DFT results

[r²SCAN on HSE06 geometries] h-boron nitride [P6_3/mmc], substitutional carbon on the boron site complexed with a nitrogen vacancy defect, at the measured lattice, charge -1, spin 1/2, about C1 symmetry, nucleus: B with 2 N at 1.44 to 1.54 Å and 1 C at 1.71 Å, 1.71 Å from the atom with the most spin (remark: this charge is never the stable one): ¹¹B quadrupolar coupling constant CQ = 3.39 MHz, local spin population from Voronoi analysis = 0.033 electrons